Simulation summary

Q: What does PBEsol on HSE06 geometries give for Hf on Al's site next to Si on Al's site in wurtzite AlN [P63mc] (charge +1, spin 1/2, about C1 symmetry, nucleus: Al with 4 N at 1.87 to 1.90 Å, 3.03 Å from the atom with the most spin) (remark: sensitive to the k-mesh)?
A: The aluminum-27 nuclear quadrupole coupling eQV_zz/h is -3.70 MHz and the Voronoi spin population of the atom is 0.017 electrons.

Task: estimate the PBEsol on HSE06 geometries result for the C-vacancy pair (C_{Al}–V_{Al}) in α-alumina [R-3c, #167] (charge +2, spin 2, about C1 symmetry, nucleus: Al with 6 O at 1.83 to 2.01 Å, 1.86 Å from the atom with the most spin) (remark: the ground state is unsure).
Answer: aluminum-27 nuclear quadrupole coupling eQV_zz/h -2.75 MHz and Voronoi spin population of the atom -0.004 electrons